{"compound": "Si2Cl6 adsorbed on Si-terminated CoSi2(111) precovered with 8.1 Cl per nm²", "system": "1.12 nm² cell", "method": "rev-vdW-DF2", "remark": "this method missed its lab check on clean surfaces; the surface itself rearranges", "adsorption energy (negative values indicate binding) [eV]": -0.34, "E_ads − E_ads(clean surface), positive if weaker [eV]": 0.15}
{"compound": "Rh(hfac)(CO)2 adsorbed on Rh(111) precovered with 0.6 hfac per nm²", "system": "1.57 nm² cell, hfac: hexafluoroacetylacetonate", "method": "optB88-vdW//rev-vdW-DF2", "remark": "the same calculation in rev-vdW-DF2 missed its lab check on clean surfaces", "adsorption energy (negative values indicate binding) [eV]": -3.34, "E_ads − E_ads(clean surface), positive if weaker [eV]": 0.07}